Simulation summary

compound & space group & functional & remark & electronic DOS in a window of about ±0.2 eV centered on the Fermi energy [states/eV per atom] \\
\hline
BeCo2Ti & Fm-3m, no. 225 & LDA & doubtful & 0.178 \\